Formula & Symmetry & Theory & Remark & Result \\
\hline
InHHfF6 & P1 & r²SCAN & doubtful & hole mass (harmonic mean over directions) 6.590 m_e \\
SrCuBiSe3 & P21/m & GGA-PBEsol & doubtful & hole mass (harmonic mean over directions) 1.155 m_e \\
lanthanum scandium copper oxide (LaScCu2O4) & P-3m1 & EV93 & doubtful & hole mass (harmonic mean over directions) 1.553 m_e \\
cesium barium mercury antimonide (CsBaHgSb) & F-43m & DFT-LDA & - & hole mass (harmonic mean over directions) 0.311 m_e \\
Li3LuAs2 & P-3m1 & vdW-DF2 & - & hole mass (harmonic mean over directions) 0.266 m_e \\
Rb3K3OS2 & Fmm2 & BEEF-vdW & - & hole mass (harmonic mean over directions) 0.986 m_e \\
indium gallium aluminum nitride (InGaAl2N4) & R3m & GGA-PBEsol & - & hole mass (harmonic mean over directions) 0.537 m_e \\
TiSnSe4 & P2221 & SOGGA & - & hole mass (harmonic mean over directions) 1.006 m_e \\
RbTaOI4 & C2 & r²SCAN+D3(BJ) & doubtful & hole mass (harmonic mean over directions) 0.897 m_e \\
LiSr2NSe & P4/mmm & MS2 & - & hole mass (harmonic mean over directions) 0.818 m_e; median energy of the optical transitions 4.689 eV \\
MgZn7S5Se3 & P3m1 & GGA-PBEsol & - & hole mass (harmonic mean over directions) 0.384 m_e; shear modulus (Hill average) 28.95 GPa; Young's modulus (Hill average) 76.29 GPa; elastic constant C11 111.7 GPa; elastic constant C12 53.02 GPa \\
ordered InP0.4As0.6 & Cm & r²SCAN & - & hole mass (harmonic mean over directions) 0.085 m_e \\